Calculated properties

r²SCAN gives Ru2InPb3 in Fmmm (remark: doubtful: the cell and its end members may not have kept one structure) a mixing energy relative to RuIn2 and RuPb2 in the P4/mmm structure of 16.21 meV atom⁻¹.